perovskite SrZrO3 with 1 La for Sr and 1 K for Sr in 8 formula units, lowest arrangement found, stress-free, space group Pm, pseudocubic axes a ≤ b ≤ c; r2SCAN+rVV10 (remark: not checked against measurements; the cell is polar, so this may be a frozen ferroelectric's response; includes local shifts around the defects); ionic polarization P<sub>ion</sub> (nominal charges): 4.4 μC cm⁻²
perovskite BaTiO3 with 1 In for Ti and 1 Nb for Ti in 8 formula units, lowest arrangement found, stress-free, space group Cm, pseudocubic axes a ≤ b ≤ c; DFT (PBEsol) (remark: not checked against measurements; the cell is polar, so this may be a frozen ferroelectric's response; includes local shifts around the defects); ionic polarization P<sub>ion</sub> (nominal charges): 20.6 μC cm⁻²